At the r2SCAN level, an O atom (bonded to 3 Ga; 3.22 Å from the defect) at an O vacancy (charge 0; the missing O was bonded to 3 Ga; nearest metals Ga at 1.6 Å, Ga at 1.7 Å, Zn at 3.4 Å, Zn at 3.4 Å and Ga at 3.5 Å) in amorphous Ga-Zn oxide (Ga:Zn = 2:1) (remark: not checked against measurements; a learned potential made the glass; includes a lasting rearrangement of the glass; with the core hole its sign may differ) shows an initial-state ΔBE(O 1s) vs. the O mean in the defect-free film of 0.35 eV and an initial-state contribution to the O 1s binding energy shift, referenced to the same atom with no defect present of -0.04 eV. At the r2SCAN level, an O atom (bonded to 3 In and 1 Ga; 3.02 Å from the defect) at an O vacancy (charge 0; the missing O was bonded to 2 In, 1 Ga and 1 Zn; nearest metals In at 1.4 Å, Ga at 1.7 Å, In at 2.5 Å, Zn at 2.6 Å and In at 3.5 Å) in a-In–Ga–Zn–O with cation ratio In:Ga:Zn = 10:1:1 (remark: not checked against measurements; a learned potential made the glass; with the core hole its sign may differ) shows an initial-state ΔBE(O 1s) vs. the O mean in the defect-free film of 0.42 eV and an initial-state contribution to the O 1s binding energy shift, referenced to the same atom with no defect present of -0.06 eV. At the r2SCAN level, an O atom (bonded to 1 In and 2 Ga; to 2 In and 2 Ga without the defect; 2.85 Å from the defect) at an O vacancy (charge +2; the missing O was bonded to 1 In, 1 Ga and 2 Zn; nearest metals Ga at 2.3 Å, Zn at 2.3 Å, Zn at 2.5 Å, In at 2.6 Å and Zn at 3.1 Å) in a-In–Ga–Zn–O with cation ratio In:Ga:Zn = 3:2:1 (remark: not checked against measurements; a learned potential made the glass; without the cell's charged background, about 0.2 eV higher per unit of positive charge; with the core hole its sign may differ) shows an initial-state ΔBE(O 1s) vs. the O mean in the defect-free film of 0.44 eV and an initial-state contribution to the O 1s binding energy shift, referenced to the same atom with no defect present of 0.08 eV. At the r2SCAN level, an O atom (neighbours Zn at 1.99 Å (which has 4 O), Zn at 2.09 Å (4 O), In at 2.10 Å (5 O), In at 2.25 Å (6 O); 1.68 Å from the defect) at an O vacancy (charge +2; the missing O was bonded to 2 In and 2 Zn; nearest metals Zn at 1.9 Å, In at 1.9 Å, Zn at 2.0 Å, In at 2.5 Å and Zn at 3.0 Å) in amorphous In-Zn mixed oxide with a molar In-to-Zn ratio of 1:2 (remark: not checked against measurements; a learned potential made the glass; without the cell's charged background, about 0.2 eV higher per unit of positive charge; with the core hole its sign may differ) shows an initial-state ΔBE(O 1s) vs. the O mean in the defect-free film of 0.61 eV and an initial-state contribution to the O 1s binding energy shift, referenced to the same atom with no defect present of 0.70 eV. At the r2SCAN level, an O atom (neighbours Ga at 1.85 Å (which has 5 O), Ga at 1.97 Å (5 O), Zn at 2.00 Å (5 O)) in amorphous Ga-Zn mixed oxide with a molar Ga-to-Zn ratio of 1:1 (undefected host, quenched structure no. 5) (remark: not checked against measurements; a learned potential made the glass) shows an initial-state ΔBE(O 1s) vs. the O mean in the defect-free film of -0.63 eV. At the r2SCAN level, an O atom (bonded to 2 In and 1 Ga; 3.94 Å from the defect) at an O vacancy (charge +2; the missing O was bonded to 4 In; nearest metals In at 2.2 Å, In at 2.4 Å, In at 2.5 Å, In at 2.7 Å and In at 3.6 Å) in a-In–Ga–Zn–O with cation ratio In:Ga:Zn = 4:1:1 (remark: not checked against measurements; a learned potential made the glass; without the cell's charged background, about 0.2 eV higher per unit of positive charge; with the core hole its sign may differ) shows an initial-state ΔBE(O 1s) vs. the O mean in the defect-free film of 0.41 eV and an initial-state contribution to the O 1s binding energy shift, referenced to the same atom with no defect present of 0.13 eV. At the r2SCAN level, an O atom (bonded to 3 Ga; 3.36 Å from the defect) at an O vacancy holding one H (charge +1; as H on metal; the missing O was bonded to 3 In and 1 Ga; nearest metals Ga at 1.9 Å, In at 2.1 Å, In at 2.3 Å, In at 2.7 Å and In at 3.6 Å) in amorphous In-Ga oxide (In:Ga = 1:2) (remark: not checked against measurements; a learned potential made the glass; without the cell's charged background, about 0.2 eV higher per unit of positive charge; with the core hole its sign may differ) shows an initial-state ΔBE(O 1s) vs. the O mean in the defect-free film of 0.92 eV and an initial-state contribution to the O 1s binding energy shift, referenced to the same atom with no defect present of 0.11 eV. According to r2SCAN, an O atom (bonded to 1 Ga and 3 Zn; 2.83 Å from the defect) at an O vacancy (charge +2; the missing O was bonded to 2 Ga and 1 Zn; nearest metals Zn at 2.3 Å, Ga at 2.9 Å, Ga at 2.9 Å, Zn at 3.0 Å and Zn at 3.2 Å) in amorphous Ga-Zn mixed oxide with a molar Ga-to-Zn ratio of 1:5 (remark: not checked against measurements; a learned potential made the glass; includes a lasting rearrangement of the glass; without the cell's charged background, about 0.2 eV higher per unit of positive charge; with the core hole its sign may differ) has an initial-state ΔBE(O 1s) vs. the O mean in the defect-free film of 0.54 eV and an initial-state contribution to the O 1s binding energy shift, referenced to the same atom with no defect present of 0.15 eV. At the r2SCAN level, an O atom (bonded to 1 In and 2 Ga; 3.27 Å from the defect) at an O vacancy (charge 0; the missing O was bonded to 1 In and 2 Ga; nearest metals Ga at 1.5 Å, In at 1.9 Å, Ga at 2.4 Å, Ga at 3.3 Å and Ga at 3.7 Å) in amorphous In-Ga-Zn oxide (In:Ga:Zn = 2:3:1) (remark: not checked against measurements; a learned potential made the glass; with the core hole its sign may differ) shows an initial-state ΔBE(O 1s) vs. the O mean in the defect-free film of 0.24 eV and an initial-state contribution to the O 1s binding energy shift, referenced to the same atom with no defect present of -0.12 eV. At the r2SCAN level, an O atom (bonded to 1 In and 3 Zn; 2.73 Å from the defect) at two interstitial H from a split H2 (charge 0; as one H on metal and a hydroxyl; the metals nearest to either H are Zn at 1.6 Å, Zn at 1.7 Å, Zn at 2.5 Å, Zn at 2.5 Å and In at 2.7 Å) in amorphous In-Zn mixed oxide with a molar In-to-Zn ratio of 1:3 (remark: not checked against measurements; a learned potential made the glass; includes a lasting rearrangement of the glass; with the core hole its sign may differ) shows an initial-state ΔBE(O 1s) vs. the O mean in the defect-free film of 0.12 eV and an initial-state contribution to the O 1s binding energy shift, referenced to the same atom with no defect present of 0.00 eV. At the r2SCAN level, an O atom (bonded to 3 Zn; to 1 Ga and 2 Zn without the defect; 2.56 Å from the defect) at an O vacancy (charge +2; the missing O was bonded to 1 Ga and 3 Zn; nearest metals Zn at 2.5 Å, Zn at 2.7 Å, Zn at 2.8 Å, Zn at 2.9 Å and Ga at 3.0 Å) in amorphous Ga-Zn mixed oxide with a molar Ga-to-Zn ratio of 1:2 (remark: not checked against measurements; a learned potential made the glass; includes a lasting rearrangement of the glass; without the cell's charged background, about 0.2 eV higher per unit of positive charge; with the core hole its sign may differ) shows an initial-state ΔBE(O 1s) vs. the O mean in the defect-free film of -0.80 eV and an initial-state contribution to the O 1s binding energy shift, referenced to the same atom with no defect present of -0.39 eV. At the r2SCAN level, an O atom (bonded to 1 In and 3 Zn; 3.49 Å from the defect) (the higher in shift of 2 such) at an O vacancy with one H 3.7 Å away (charge -1; as H on metal; the missing O was bonded to 2 In and 2 Zn; the metals nearest to the vacant site are Zn at 1.8 Å, In at 2.0 Å, Zn at 2.3 Å, In at 2.7 Å and In at 3.4 Å) in amorphous In-Ga-Zn oxide (In:Ga:Zn = 5:1:6) (remark: not checked against measurements; a learned potential made the glass; it may ionize in a larger cell; metals trap two of the electrons, and in HSE06 such forms are almost never as stable as charge +1; without the cell's charged background, about 0.2 eV higher per unit of positive charge; with the core hole its sign may differ) shows an initial-state ΔBE(O 1s) vs. the O mean in the defect-free film of -0.05 eV and an initial-state contribution to the O 1s binding energy shift, referenced to the same atom with no defect present of -0.11 eV. At the r2SCAN level, an O atom (bonded to 1 In, 1 Ga and 1 Zn; 3.17 Å from the defect) at an O vacancy holding two H (charge 0; as two H on metals; the missing O was bonded to 2 In and 2 Zn; nearest metals In at 2.0 Å, Zn at 2.0 Å, Zn at 2.2 Å, In at 2.7 Å and Ga at 3.3 Å) in amorphous phase of InGaZnO4 (3 K/ps quench) (remark: not checked against measurements; a learned potential made the glass; with the core hole its sign may differ) shows an initial-state ΔBE(O 1s) vs. the O mean in the defect-free film of -0.15 eV and an initial-state contribution to the O 1s binding energy shift, referenced to the same atom with no defect present of 0.04 eV. At the r2SCAN level, an O atom (bonded to 3 In and 1 Ga; 3.34 Å from the defect) at interstitial H (charge +1; as a hydroxyl; nearest metals In at 2.6 Å, In at 2.6 Å, In at 3.0 Å, In at 3.4 Å and In at 3.4 Å) in amorphous In-Ga oxide (In:Ga = 1:1) (remark: not checked against measurements; a learned potential made the glass; without the cell's charged background, about 0.2 eV higher per unit of positive charge; with the core hole its sign may differ) shows an initial-state ΔBE(O 1s) vs. the O mean in the defect-free film of -0.03 eV and an initial-state contribution to the O 1s binding energy shift, referenced to the same atom with no defect present of -0.08 eV. According to r2SCAN, an O atom (bonded to 3 Ga; 3.57 Å from the defect) at interstitial H (charge +1; as a hydroxyl; nearest metals Ga at 2.3 Å, Zn at 2.3 Å, Ga at 2.7 Å, Ga at 3.0 Å and Ga at 3.6 Å) in amorphous Ga-Zn mixed oxide with a molar Ga-to-Zn ratio of 5:1 (remark: not checked against measurements; a learned potential made the glass; without the cell's charged background, about 0.2 eV higher per unit of positive charge; with the core hole its sign may differ) has an initial-state ΔBE(O 1s) vs. the O mean in the defect-free film of 0.49 eV and an initial-state contribution to the O 1s binding energy shift, referenced to the same atom with no defect present of -0.09 eV. According to r2SCAN, an O atom (bonded to 1 In, 1 Ga and 1 Zn; 2.80 Å from the defect) at an O vacancy (charge +2; the missing O was bonded to 1 In, 1 Ga and 1 Zn; nearest metals Zn at 2.7 Å, Zn at 2.7 Å, Ga at 2.8 Å, In at 3.1 Å and Ga at 3.6 Å) in a-In–Ga–Zn–O with cation ratio In:Ga:Zn = 2:1:2 (remark: not checked against measurements; a learned potential made the glass; includes a lasting rearrangement of the glass; without the cell's charged background, about 0.2 eV higher per unit of positive charge; with the core hole its sign may differ) has an initial-state ΔBE(O 1s) vs. the O mean in the defect-free film of 0.41 eV and an initial-state contribution to the O 1s binding energy shift, referenced to the same atom with no defect present of 0.34 eV. At the r2SCAN level, an O atom (bonded to 1 In and 3 Zn; 3.37 Å from the defect) at interstitial H (charge -1; as a hydroxyl; nearest metals Zn at 2.5 Å, Zn at 2.6 Å, Zn at 2.6 Å, Zn at 2.7 Å and In at 2.7 Å) in amorphous In-Zn oxide (In:Zn = 1:5) (remark: not checked against measurements; a learned potential made the glass; it may ionize in a larger cell; metals trap two of the electrons, and in HSE06 such forms are almost never as stable as charge +1; includes a lasting rearrangement of the glass; without the cell's charged background, about 0.2 eV higher per unit of positive charge; with the core hole its sign may differ) shows an initial-state ΔBE(O 1s) vs. the O mean in the defect-free film of -0.20 eV and an initial-state contribution to the O 1s binding energy shift, referenced to the same atom with no defect present of -0.52 eV. According to r2SCAN, an O atom (bonded to 2 Ga and 1 Zn; 3.95 Å from the defect) at an O vacancy holding one H (charge +1; as H on metal; the missing O was bonded to 1 In, 1 Ga and 2 Zn; nearest metals Ga at 1.8 Å, Zn at 2.2 Å, In at 2.5 Å, Zn at 2.9 Å and Ga at 3.2 Å) in a-In–Ga–Zn–O with cation ratio In:Ga:Zn = 1:1:2 (remark: not checked against measurements; a learned potential made the glass; without the cell's charged background, about 0.2 eV higher per unit of positive charge; with the core hole its sign may differ) has an initial-state ΔBE(O 1s) vs. the O mean in the defect-free film of 0.16 eV and an initial-state contribution to the O 1s binding energy shift, referenced to the same atom with no defect present of -0.06 eV. According to r2SCAN, an O atom (neighbours Ga at 1.92 Å (which has 5 O), In at 2.08 Å (4 O), Zn at 2.09 Å (5 O), In at 2.22 Å (6 O)) in amorphous In-Ga-Zn oxide (In:Ga:Zn = 3:1:1) (defect-free, quenched sample 8) (remark: not checked against measurements; a learned potential made the glass) has an initial-state ΔBE(O 1s) vs. the O mean in the defect-free film of 0.53 eV. According to r2SCAN, an O atom (bonded to 1 In, 1 Ga and 1 Zn; 3.85 Å from the defect) at interstitial H (charge -1; as a hydroxyl; nearest metals Zn at 2.4 Å, Ga at 2.4 Å, Ga at 2.6 Å, Ga at 2.8 Å and Zn at 3.1 Å) in a-In–Ga–Zn–O with cation ratio In:Ga:Zn = 1:3:6 (remark: not checked against measurements; a learned potential made the glass; metals trap two of the electrons, and in HSE06 such forms are almost never as stable as charge +1; without the cell's charged background, about 0.2 eV higher per unit of positive charge; with the core hole its sign may differ) has an initial-state ΔBE(O 1s) vs. the O mean in the defect-free film of -0.48 eV and an initial-state contribution to the O 1s binding energy shift, referenced to the same atom with no defect present of 0.02 eV. At the r2SCAN level, an O atom (neighbours Ga at 1.90 Å (which has 4 O), Ga at 2.00 Å (3 O), Ga at 2.02 Å (3 O), In at 2.31 Å (6 O); 2.87 Å from the defect) at an O vacancy holding one H (charge -1; as H on metal; the missing O was bonded to 3 Ga; nearest metals Ga at 2.0 Å, Ga at 2.2 Å, Ga at 2.2 Å, Ga at 3.4 Å and In at 3.5 Å) in amorphous In-Ga mixed oxide with a molar In-to-Ga ratio of 1:5 (remark: not checked against measurements; a learned potential made the glass; it may ionize in a larger cell; metals trap two of the electrons, and in HSE06 such forms are almost never as stable as charge +1; without the cell's charged background, about 0.2 eV higher per unit of positive charge; with the core hole its sign may differ) shows an initial-state ΔBE(O 1s) vs. the O mean in the defect-free film of 0.52 eV and an initial-state contribution to the O 1s binding energy shift, referenced to the same atom with no defect present of -0.58 eV. At the r2SCAN level, an O atom (bonded to 4 In; 3.02 Å from the defect) at interstitial H (charge -1; as a hydroxyl; nearest metals Zn at 2.5 Å, Zn at 2.6 Å, Zn at 2.6 Å, Ga at 2.7 Å and In at 2.7 Å) in a-In–Ga–Zn–O with cation ratio In:Ga:Zn = 2:1:3 (remark: not checked against measurements; a learned potential made the glass; it may ionize in a larger cell; metals trap two of the electrons, and in HSE06 such forms are almost never as stable as charge +1; without the cell's charged background, about 0.2 eV higher per unit of positive charge; with the core hole its sign may differ) shows an initial-state ΔBE(O 1s) vs. the O mean in the defect-free film of 0.23 eV and an initial-state contribution to the O 1s binding energy shift, referenced to the same atom with no defect present of 0.07 eV. At the r2SCAN level, an O atom (bonded to 1 In and 2 Zn; 3.20 Å from the defect) at an O vacancy (charge +2; the missing O was bonded to 1 In and 2 Zn; nearest metals Zn at 2.1 Å, Zn at 2.1 Å, In at 2.5 Å, In at 3.4 Å and Zn at 3.5 Å) in amorphous In-Zn oxide (In:Zn = 1:1) (remark: not checked against measurements; a learned potential made the glass; without the cell's charged background, about 0.2 eV higher per unit of positive charge; with the core hole its sign may differ) shows an initial-state ΔBE(O 1s) vs. the O mean in the defect-free film of -0.12 eV and an initial-state contribution to the O 1s binding energy shift, referenced to the same atom with no defect present of 0.24 eV. At the r2SCAN level, an O atom (bonded to 2 In and 1 Ga; 2.50 Å from the defect) at an O vacancy (charge +2; the missing O was bonded to 4 In; nearest metals In at 2.2 Å, In at 2.3 Å, In at 2.3 Å, In at 2.5 Å and In at 3.6 Å) in amorphous In-Ga mixed oxide with a molar In-to-Ga ratio of 2:1 (remark: not checked against measurements; a learned potential made the glass; without the cell's charged background, about 0.2 eV higher per unit of positive charge; with the core hole its sign may differ) shows an initial-state ΔBE(O 1s) vs. the O mean in the defect-free film of -0.19 eV and an initial-state contribution to the O 1s binding energy shift, referenced to the same atom with no defect present of 0.52 eV. According to r2SCAN, an O atom (bonded to 4 In; to 3 In and 1 Zn without the defect; 4.00 Å from the defect) at an O vacancy (charge +2; the missing O was bonded to 2 In and 2 Zn; nearest metals In at 2.1 Å, Zn at 2.4 Å, In at 2.6 Å, Zn at 2.8 Å and Zn at 2.8 Å) in amorphous In-Ga-Zn oxide (In:Ga:Zn = 5:1:3) (remark: not checked against measurements; a learned potential made the glass; includes a lasting rearrangement of the glass; without the cell's charged background, about 0.2 eV higher per unit of positive charge; with the core hole its sign may differ) has an initial-state ΔBE(O 1s) vs. the O mean in the defect-free film of 0.06 eV and an initial-state contribution to the O 1s binding energy shift, referenced to the same atom with no defect present of 0.35 eV. At the r2SCAN level, an O atom (bonded to 3 In; 2.63 Å from the defect) at an O vacancy holding one H (charge -1; as H on metal; the missing O was bonded to 1 In, 1 Ga and 1 Zn; nearest metals Ga at 1.5 Å, In at 1.8 Å, Zn at 2.1 Å, In at 3.6 Å and In at 3.6 Å) in a-In–Ga–Zn–O with cation ratio In:Ga:Zn = 2:1:1 (remark: not checked against measurements; a learned potential made the glass; it may ionize in a larger cell; metals trap two of the electrons, and in HSE06 such forms are almost never as stable as charge +1; without the cell's charged background, about 0.2 eV higher per unit of positive charge; with the core hole its sign may differ) shows an initial-state ΔBE(O 1s) vs. the O mean in the defect-free film of -0.44 eV and an initial-state contribution to the O 1s binding energy shift, referenced to the same atom with no defect present of -0.24 eV. According to r2SCAN, an O atom (bonded to 1 In, 1 Ga and 2 Zn; 2.93 Å from the defect) at an O vacancy with one H 2.1 Å away (charge -1; as H on metal; the missing O was bonded to 1 In, 1 Ga and 1 Zn; the metals nearest to the vacant site are Zn at 1.5 Å, Ga at 1.6 Å, In at 2.4 Å, Ga at 3.1 Å and Zn at 3.3 Å) in a-In–Ga–Zn–O with cation ratio In:Ga:Zn = 1:3:2 (remark: not checked against measurements; a learned potential made the glass; the structure isn't a minimum in HSE06; metals trap two of the electrons, and in HSE06 such forms are almost never as stable as charge +1; without the cell's charged background, about 0.2 eV higher per unit of positive charge; with the core hole its sign may differ) has an initial-state ΔBE(O 1s) vs. the O mean in the defect-free film of 0.25 eV and an initial-state contribution to the O 1s binding energy shift, referenced to the same atom with no defect present of -0.21 eV. At the r2SCAN level, an O atom (bonded to 3 In; 3.24 Å from the defect) at an O vacancy (charge +2; the missing O was bonded to 4 In; nearest metals In at 2.5 Å, In at 2.5 Å, In at 2.5 Å, In at 2.7 Å and In at 3.5 Å) in am-In2O3 (remark: not checked against measurements; a learned potential made the glass; without the cell's charged background, about 0.2 eV higher per unit of positive charge; with the core hole its sign may differ) shows an initial-state ΔBE(O 1s) vs. the O mean in the defect-free film of -0.27 eV and an initial-state contribution to the O 1s binding energy shift, referenced to the same atom with no defect present of 0.33 eV. At the r2SCAN level, an O atom (bonded to 3 In; 1.79 Å from the defect) at interstitial H (charge -1; as a hydroxyl; nearest metals In at 2.5 Å, In at 2.6 Å, In at 2.8 Å, In at 3.0 Å and In at 3.3 Å) in amorphous In-Ga mixed oxide with a molar In-to-Ga ratio of 3:1 (remark: not checked against measurements; a learned potential made the glass; it may ionize in a larger cell; metals trap two of the electrons, and in HSE06 such forms are almost never as stable as charge +1; without the cell's charged background, about 0.2 eV higher per unit of positive charge; with the core hole its sign may differ) shows an initial-state ΔBE(O 1s) vs. the O mean in the defect-free film of -0.14 eV and an initial-state contribution to the O 1s binding energy shift, referenced to the same atom with no defect present of 0.34 eV. At the r2SCAN level, an O atom (bonded to 1 In and 2 Zn; to 1 In and 3 Zn without the defect; 3.02 Å from the defect) at interstitial H (charge +1; as a hydroxyl; nearest metals Zn at 2.4 Å, Zn at 2.4 Å, Zn at 2.5 Å, Zn at 2.7 Å and In at 2.7 Å) in a-In–Ga–Zn–O with cation ratio In:Ga:Zn = 1:1:4 (remark: not checked against measurements; a learned potential made the glass; without the cell's charged background, about 0.2 eV higher per unit of positive charge; with the core hole its sign may differ) shows an initial-state ΔBE(O 1s) vs. the O mean in the defect-free film of -0.32 eV and an initial-state contribution to the O 1s binding energy shift, referenced to the same atom with no defect present of 0.29 eV. According to r2SCAN, an O atom (bonded to 1 In, 1 Ga and 2 Zn; 2.97 Å from the defect) at an O vacancy (charge 0; the missing O was bonded to 1 In, 1 Ga and 1 Zn; nearest metals Ga at 1.7 Å, Zn at 1.9 Å, In at 2.4 Å, Zn at 3.0 Å and Zn at 3.5 Å) in a-In–Ga–Zn–O with cation ratio In:Ga:Zn = 4:2:3 (remark: not checked against measurements; a learned potential made the glass; with the core hole its sign may differ) has an initial-state ΔBE(O 1s) vs. the O mean in the defect-free film of -0.46 eV and an initial-state contribution to the O 1s binding energy shift, referenced to the same atom with no defect present of 0.12 eV.